{"compound": "a-WO3", "system": "reaction W-O + HBr → W-Br + H-O of one molecule with one W-O bond, at one 1.7 Å bond picked for a low transition state, with the attacked W bonded to 5 O, and the leaving O to 1 W", "method": "PBE0-D3(BJ) on r2SCAN+rVV10 geometries", "remark": "barely checked against measurements; a learned potential made the glass; its cells are open ones, with large voids; probably about 0.2 eV too low, to judge by coupled cluster on molecules; the search is unsure in glasses with a metal; the attacked bond doesn't fully break", "transition state energy E_TS (referenced to the free gas and pristine glass) [eV]": -0.05, "barrier height from the molecule's lowest-energy configuration adjacent to the bond [eV]": 0.39}
{"compound": "bare θ-TaN(0001), ending in Ta", "system": "etch step CH3F(g) → CH3 (on 3 Ta) + F (on 3 Ta) (CH3F breaking its C-F bond), 0.89 nm² cell", "method": "r2SCAN+rVV10", "remark": "not checked against measurements; a structure isn't fully relaxed; its electronic state is in doubt; the surface is metastable, as it has a lower form", "transition-state energy relative to the separated reactants [eV]": -0.07}
{"compound": "H-terminated diamond(100)-(2×1) with one H per dimer atom", "system": "etch step (*C)2(*CH)CH + H(g) → (*C)2CH2 + *CH• (H• breaking the C-C dimer bond), 1.01 nm² cell", "method": "ωB97M-V//r2SCAN+rVV10 with a CCSD(T) cluster correction", "remark": "this method missed its lab check on barriers; semilocal DFT tends to lower or remove radicals' barriers", "transition-state energy relative to the separated reactants [eV]": 1.70, "E_b,rev [eV]": 2.29}
{"compound": "a-La2Hf2O7", "system": "reaction Hf-O + NH3 → Hf-NH2 + H-O of one molecule with one Hf-O bond, at one 2.03 Å bond picked for a low transition state, with the attacked Hf bonded to 6 O, and the leaving O to 1 Hf and 3 La at angles of 87°, 95° and 96° to the bond", "method": "PBE0-D3(BJ) on r2SCAN+rVV10 geometries", "remark": "barely checked against measurements; a learned potential made the glass; other bonds change too; probably about 0.2 eV too low, to judge by coupled cluster on molecules; the search is unsure in glasses with a metal; the attacked bond doesn't fully break; a higher saddle may lie on the way", "transition state energy E_TS (referenced to the free gas and pristine glass) [eV]": 0.60}
{"compound": "a-GeSe", "system": "reaction Ge-Ge + H2 → Ge-H + H-Ge of one molecule with one Ge-Ge bond, at one 2.72 Å bond picked as typical, with the attacked Ge bonded to 2 Se and 1 Ge, and the leaving Ge to 2 Se and 2 Ge at angles of 114°, 115° and 127° to the bond", "method": "r2SCAN+rVV10", "remark": "barely checked against measurements; a learned potential made the glass; probably about 0.2 eV too low, to judge by coupled cluster on molecules", "transition state energy E_TS (referenced to the free gas and pristine glass) [eV]": 1.16, "barrier height from the molecule's lowest-energy configuration adjacent to the bond [eV]": 1.14}
{"compound": "SiO2 glass with six Si atoms per OH group (represented by Si36O75H6)", "system": "reaction Si-OH + HBr → Si-Br + H2O of one molecule with one Si-OH bond, at one 1.61 Å bond picked as typical, with the attacked Si bonded to 4 O, and the leaving O to 1 H and 1 Si at an angle of 125° to the bond", "method": "PBE0-D3(BJ) on r2SCAN+rVV10 geometries", "remark": "barely checked against measurements; the glass is a bond-switching model; probably about 0.2 eV too low, to judge by coupled cluster on molecules; a higher saddle may lie on the way", "transition state energy E_TS (referenced to the free gas and pristine glass) [eV]": 1.06, "barrier height from the molecule's lowest-energy configuration adjacent to the bond [eV]": 1.41}
{"compound": "a-Si4O5N2", "system": "reaction Si-N + HCl → Si-Cl + H-N of one molecule with one Si-N bond, at one 1.73 Å bond picked as typical, with the attacked Si bonded to 2 O and 2 N, and the leaving N to 3 Si at angles of 123° and 125° to the bond", "method": "r2SCAN on r2SCAN+rVV10 geometries", "remark": "barely checked against measurements; a learned potential made the glass; probably about 0.2 eV too low, to judge by coupled cluster on molecules; the attacked bond doesn't fully break; a higher saddle may lie on the way", "transition state energy E_TS (referenced to the free gas and pristine glass) [eV]": 1.45, "barrier height from the molecule's lowest-energy configuration adjacent to the bond [eV]": 0.71}
{"compound": "Si(100)-(2×1) passivated with one H per dimer atom (two per dimer)", "system": "etch step (*Si)SiBr3 + Br(g) → *Si• + SiBr4(g) (Br• breaking the last Si-Si back bond; once the site has reacted with 2 HBr), 1.18 nm² cell", "method": "r2SCAN+rVV10", "remark": "this method missed its lab check on barriers; a barrierless path may exist; semilocal DFT tends to lower or remove radicals' barriers; the path was followed in a higher electronic state; without the halogen atom's spin-orbit coupling", "transition-state energy relative to the separated reactants [eV]": 0.21}
{"compound": "α-quartz SiO2(10-10) surface with 7.6 vicinal Si-OH groups per nm²", "system": "etch step (*O)3Si(OH) + HF(g) + NH3(g) → (*O)3SiF + H2O(g) + NH3(g) (HF replacing OH, with NH3 as the proton's relay), 1.31 nm² cell", "method": "HSE06-D3(BJ)//r2SCAN+rVV10", "remark": "r2SCAN+rVV10 missed its lab check on barriers; a higher saddle may lie on the way; the saddle covers only a later part of the step", "transition-state energy relative to the separated reactants [eV]": -0.43}
{"compound": "Si28B6P4O75 glass (a borophosphosilicate with Si, B and P in the atomic proportions 14:3:2)", "system": "reaction P=O + H2 → P(H)-OH of one molecule with one P=O bond, at one 1.46 Å bond picked for a low transition state, with the attacked P bonded to O at 1.46, O at 1.56, O at 1.57 and O at 1.58 Å, and the double bond's O to 1 P", "method": "r2SCAN+rVV10", "remark": "barely checked against measurements; the glass is a bond-switching model; other bonds change too; probably about 0.2 eV too low, to judge by coupled cluster on molecules; the highest of 2 saddles", "transition state energy E_TS (referenced to the free gas and pristine glass) [eV]": 1.43, "barrier height from the molecule's lowest-energy configuration adjacent to the bond [eV]": 1.23}
{"compound": "a-InGaZnO4", "system": "reaction Ga-O + NH3 → Ga-NH2 + H-O of one molecule with one Ga-O bond, at one 1.84 Å bond picked as typical, with the attacked Ga bonded to 4 O, and the leaving O to 2 Ga and 1 Zn at angles of 118° and 122° to the bond", "method": "r2SCAN on r2SCAN+rVV10 geometries", "remark": "barely checked against measurements; a learned potential made the glass; other bonds change too; probably about 0.2 eV too low, to judge by coupled cluster on molecules; the search is unsure in glasses with a metal; the attacked bond doesn't fully break", "transition state energy E_TS (referenced to the free gas and pristine glass) [eV]": 2.43}
{"compound": "a-As2Se3", "system": "reaction As-Se + HF → As-F + H-Se of one molecule with one As-Se bond, at one 2.43 Å bond picked for a low product, with the attacked As bonded to 3 Se, and the leaving Se to 2 As at an angle of 88° to the bond", "method": "rev-vdW-DF2 on r2SCAN+rVV10 geometries", "remark": "barely checked against measurements; a learned potential made the glass; other bonds change too; probably about 0.2 eV too low, to judge by coupled cluster on molecules; the highest of 3 saddles", "transition state energy E_TS (referenced to the free gas and pristine glass) [eV]": 0.85, "barrier height from the molecule's lowest-energy configuration adjacent to the bond [eV]": 1.26}
{"compound": "3C-SiC(001)-2×1 with H on all other surface sites", "system": "reaction H(g) + NH2* → NH* + H2(g) (abstraction by a radical) at a surface Si atom, a neighbouring Si bears H, 1.52 nm² cell", "method": "rev-vdW-DF2//r2SCAN+rVV10", "remark": "r2SCAN+rVV10 missed its lab check on barriers", "transition-state energy relative to the separated reactants [eV]": 0.11, "E_a,rev (from adsorbed products) [eV]": 0.53}
{"compound": "NH2/OH/NH-terminated a-Si2N2O (1.7, 3.4 and 3.4 groups/nm², respectively)", "system": "etch step (*NH)2(*O)SiF + HCl(g) → (*NH)(*O)SiClF + *NH2 (HCl breaking the Si-N back bond), at the Si that starts bonded to F at 1.59, O at 1.64, N at 1.69 and N at 1.71 Å, whose 1.71 Å bond breaks, 1.18 nm² cell", "method": "rev-vdW-DF2//r2SCAN+rVV10", "remark": "r2SCAN+rVV10 missed its lab check on barriers; a higher saddle may lie on the way; its edge-sharing tetrahedra may be unusually reactive; one patch of a glass that a learned potential made; one site of one small amorphous model; the saddle covers only a later part of the step; the surface is metastable, as it has a lower form", "transition-state energy relative to the separated reactants [eV]": 0.12}
{"compound": "boron-doped amorphous silica (4 B per 15 Si, Si30B8O72 supercell)", "system": "reaction B-O + H2 → B-H + H-O of one molecule with one B-O bond, at one 1.38 Å bond picked for a low product, with the attacked B bonded to 3 O, and the leaving O to 2 B at an angle of 130° to the bond", "method": "rev-vdW-DF2 on r2SCAN+rVV10 geometries", "remark": "barely checked against measurements; the glass is a bond-switching model; probably about 0.2 eV too low, to judge by coupled cluster on molecules", "transition state energy E_TS (referenced to the free gas and pristine glass) [eV]": 1.83, "barrier height from the molecule's lowest-energy configuration adjacent to the bond [eV]": 1.96}
{"compound": "amorphous hydrogenated silicon carbonitride (a-SiCN:H) containing 21 at.% hydrogen (Si46N32C26H28 model)", "system": "reaction Si-N + HCl → Si-Cl + H-N of one molecule with one Si-N bond, at one 1.73 Å bond picked as typical, with the attacked Si bonded to 2 N and 2 C, and the leaving N to 3 Si at angles of 121° and 122° to the bond", "method": "rev-vdW-DF2 on r2SCAN+rVV10 geometries", "remark": "barely checked against measurements; the glass is a bond-switching model; this glass's gap and easiest reactions may be those of defects; probably about 0.2 eV too low, to judge by coupled cluster on molecules; the attacked bond doesn't fully break", "transition state energy E_TS (referenced to the free gas and pristine glass) [eV]": 1.91, "barrier height from the molecule's lowest-energy configuration adjacent to the bond [eV]": 0.82}
{"compound": "Ge(100)(2×1) with two H atoms per dimer (one on each Ge)", "system": "etch step (*Ge)2(*GeH)Ge(NH2) + HCl(g) → (*Ge)2GeCl(NH2) + *GeH2 (HCl breaking the Ge-Ge dimer bond), 1.28 nm² cell", "method": "HSE06-D3(BJ)//r2SCAN+rVV10 with a ωB97M-V cluster correction", "remark": "r2SCAN+rVV10 missed its lab check on barriers; a higher saddle may lie on the way", "transition-state energy relative to the separated reactants [eV]": 1.08, "E_a (reverse) [eV]": 1.86}
{"compound": "a-GeS2", "system": "reaction S-S + HBr → S-Br + H-S of one molecule with one S-S bond, at one 2.05 Å bond picked for a low transition state, with the attacked S bonded to 1 S and 1 Ge, and the leaving S to 1 S and 1 Ge at an angle of 101° to the bond", "method": "rev-vdW-DF2 on r2SCAN+rVV10 geometries", "remark": "barely checked against measurements; a learned potential made the glass; other bonds change too; probably about 0.2 eV too low, to judge by coupled cluster on molecules; the highest of 2 saddles", "transition state energy E_TS (referenced to the free gas and pristine glass) [eV]": 0.46, "barrier height from the molecule's lowest-energy configuration adjacent to the bond [eV]": 0.94}
{"compound": "OH/NH-terminated β-Si3N4(0001) (6.0 OH/nm², 6.0 NH/nm²)", "system": "etch step (*N)SiF3 + HF(g) + HF(g) → *NH + HF(g) + SiF4(g) (HF breaking the last Si-N back bond, with a second HF as the proton's relay; once the site has reacted with 2 HF), 1.50 nm² cell", "method": "HSE06-D3(BJ)//r2SCAN+rVV10", "remark": "r2SCAN+rVV10 missed its lab check on barriers; the surface is metastable, as it has a lower form", "transition-state energy relative to the separated reactants [eV]": 0.60}
{"compound": "hexagonal La2O3(0001) hydroxylated to 10.0 OH/nm²", "system": "reaction OH* + aniline → NHPh* + H2O (surface group's replacement), 1.20 nm² cell", "method": "HSE06-D3(BJ)//r2SCAN+rVV10", "remark": "not checked against measurements; a higher saddle may lie on the way; the barrier may be largely the molecule's release from another site; the product isn't quite the equation's; the saddle covers only part of the step; the saddle may be that of another motion", "transition-state energy relative to the separated reactants [eV]": -0.21, "E_a,rev (from adsorbed products) [eV]": 0.20}
{"compound": "amorphous CaMgSi2O6", "system": "reaction Ca-O + H2 → Ca-H + H-O of one molecule with one Ca-O bond, at one 2.36 Å bond picked as typical, with the attacked Ca bonded to 6 O, and the leaving O to 1 Si, 1 Mg and 1 Ca at angles of 104° and 129° to the bond", "method": "rev-vdW-DF2 on r2SCAN+rVV10 geometries", "remark": "barely checked against measurements; a learned potential made the glass; probably about 0.2 eV too low, to judge by coupled cluster on molecules; the search is unsure in glasses with a metal; the attacked bond doesn't fully break", "transition state energy E_TS (referenced to the free gas and pristine glass) [eV]": 2.56, "barrier height from the molecule's lowest-energy configuration adjacent to the bond [eV]": 2.51}
{"compound": "amorphous SiOₓ with x = 1.5 (modelled as Si44O66)", "system": "reaction Si-Si + HCl → Si-Cl + H-Si of one molecule with one Si-Si bond, at one 2.31 Å bond picked as typical, with the attacked Si bonded to 1 O and 3 Si, and the leaving Si to 3 O and 1 Si at angles of 105°, 111° and 116° to the bond", "method": "PBE0-D3(BJ) on r2SCAN+rVV10 geometries", "remark": "barely checked against measurements; the glass is a bond-switching model; other bonds change too; probably about 0.2 eV too low, to judge by coupled cluster on molecules", "transition state energy E_TS (referenced to the free gas and pristine glass) [eV]": 1.65, "barrier height from the molecule's lowest-energy configuration adjacent to the bond [eV]": 1.93}
{"compound": "a-SrTiO3", "system": "reaction Ti-O + NH3 → Ti-NH2 + H-O of one molecule with one Ti-O bond, lowest found in a search over such bonds", "method": "PBE0-D3(BJ) on r2SCAN+rVV10 geometries", "remark": "barely checked against measurements; a learned potential made the glass; probably about 0.2 eV too low, to judge by coupled cluster on molecules; the search is unsure in glasses with a metal; the attacked bond doesn't fully break", "transition state energy E_TS (referenced to the free gas and pristine glass) [eV]": 0.00}
{"compound": "hydroxylated monoclinic ZrO2 (-111) with terminal OH, bridging OH and H2O densities of 2.3, 2.3 and 2.3 nm⁻² respectively", "system": "reaction O-H* + MgCp2 → O-Mg(C5H5)* + CpH (first ligand exchange), 1.33 nm² cell", "method": "ωB97M-V//r2SCAN+rVV10", "remark": "r2SCAN+rVV10 missed its lab check on barriers; a higher saddle may lie on the way", "transition-state energy relative to the separated reactants [eV]": -0.83, "E_a,rev (from adsorbed products) [eV]": 1.02}
{"compound": "AlN (10-10) surface, otherwise clean", "system": "reaction Mg(C5H5)2(g) + NH2* → NH(MgC5H5)* + C5H6(g) (exchange with a surface group; the two bonds swap partners) at a surface Al atom, a neighbouring N bears H, 1.23 nm² cell", "method": "r2SCAN+rVV10", "remark": "not checked against measurements; a higher saddle may lie on the way; a lower path may exist; crowded by its periodic images", "transition-state energy relative to the separated reactants [eV]": -0.35, "E_a,rev (from adsorbed products) [eV]": 0.15}
{"compound": "a-GeSe2", "system": "reaction Ge-Se + H2O → Ge-OH + H-Se of one molecule with one Ge-Se bond, at one 2.34 Å bond picked for a low transition state, with the attacked Ge bonded to 4 Se, and the leaving Se to 2 Ge at an angle of 103° to the bond", "method": "rev-vdW-DF2 on r2SCAN+rVV10 geometries", "remark": "barely checked against measurements; a learned potential made the glass; probably about 0.2 eV too low, to judge by coupled cluster on molecules; the highest of 2 saddles", "transition state energy E_TS (referenced to the free gas and pristine glass) [eV]": 0.35, "barrier height from the molecule's lowest-energy configuration adjacent to the bond [eV]": 0.34}
{"compound": "amorphous ZrSiO4", "system": "reaction Si-O + NH3 → Si-NH2 + H-O of one molecule with one Si-O bond, at one 1.64 Å bond picked as typical, with the attacked Si bonded to 4 O, and the leaving O to 1 Si and 2 Zr at angles of 113° and 132° to the bond", "method": "rev-vdW-DF2 on r2SCAN+rVV10 geometries", "remark": "barely checked against measurements; a learned potential made the glass; other bonds change too; probably about 0.2 eV too low, to judge by coupled cluster on molecules; the search is unsure in glasses with a metal", "transition state energy E_TS (referenced to the free gas and pristine glass) [eV]": 2.13}
{"compound": "a-Zr2Al2O7", "system": "reaction Al-O + H2 → Al-H + H-O of one molecule with one Al-O bond, at one 2.08 Å bond picked as typical, with the attacked Al bonded to 5 O, and the leaving O to 2 Al and 2 Zr at angles of 91°, 94° and 109° to the bond", "method": "r2SCAN+rVV10", "remark": "barely checked against measurements; a learned potential made the glass; other bonds change too; probably about 0.2 eV too low, to judge by coupled cluster on molecules; the search is unsure in glasses with a metal; a higher saddle may lie on the way", "transition state energy E_TS (referenced to the free gas and pristine glass) [eV]": 1.98, "barrier height from the molecule's lowest-energy configuration adjacent to the bond [eV]": 0.99}
{"compound": "P-doped amorphous SiO2 (PSG) with eight Si atoms for every P atom (simulation cell Si32P4O74)", "system": "reaction Si-O + CH3OH → Si-OCH3 + H-O of one molecule with one Si-O bond, at one 1.63 Å bond picked for a low transition state and for a low product, with the attacked Si bonded to 4 O, and the leaving O to 2 Si at an angle of 126° to the bond", "method": "r2SCAN on r2SCAN+rVV10 geometries", "remark": "barely checked against measurements; the glass is a bond-switching model; probably about 0.2 eV too low, to judge by coupled cluster on molecules", "transition state energy E_TS (referenced to the free gas and pristine glass) [eV]": 0.58, "barrier height from the molecule's lowest-energy configuration adjacent to the bond [eV]": 0.71}
{"compound": "amorphous Hf2Si2O5N2", "system": "reaction Si-O + H2 → Si-H + H-O of one molecule with one Si-O bond, at one 1.66 Å bond picked as typical, with the attacked Si bonded to 2 O and 2 N, and the leaving O to 1 Si and 2 Hf at angles of 92° and 97° to the bond", "method": "PBE0-D3(BJ) on r2SCAN+rVV10 geometries", "remark": "barely checked against measurements; a learned potential made the glass; other bonds change too; probably about 0.2 eV too low, to judge by coupled cluster on molecules; the search is unsure in glasses with a metal; the highest of 2 saddles", "transition state energy E_TS (referenced to the free gas and pristine glass) [eV]": 2.77, "barrier height from the molecule's lowest-energy configuration adjacent to the bond [eV]": 1.93}
{"compound": "hydrogenated amorphous carbon (a-C:H) with 36% H (modelled as C96H54)", "system": "reaction C=C + HBr → C(Br)-CH of one molecule with one C=C bond, at one 1.35 Å bond picked for a low transition state, with the attacked C bonded to 1 H and 2 C, and the double bond's other C to 1 H and 2 C at angles of 118° and 125° to the bond", "method": "rev-vdW-DF2 on r2SCAN+rVV10 geometries", "remark": "barely checked against measurements; the glass is a bond-switching model; probably about 0.2 eV too low, to judge by coupled cluster on molecules; the highest of 2 saddles", "transition state energy E_TS (referenced to the free gas and pristine glass) [eV]": 0.44}
{"compound": "p-OSG (SiCOH) with 2 CH3 per 3 Si (cell composition Si27C18O45H54)", "system": "reaction Si-CH3 + CH3OH → Si-OCH3 + CH4 of one molecule with one Si-CH3 bond, at one 1.84 Å bond picked for a low transition state, with the attacked Si bonded to 3 O and 1 C, and the leaving C to 3 H and 1 Si at angles of 111°, 111° and 112° to the bond", "method": "rev-vdW-DF2 on r2SCAN+rVV10 geometries", "remark": "barely checked against measurements; the glass is a bond-switching model; probably about 0.2 eV too low, to judge by coupled cluster on molecules", "transition state energy E_TS (referenced to the free gas and pristine glass) [eV]": 1.45, "barrier height from the molecule's lowest-energy configuration adjacent to the bond [eV]": 2.01}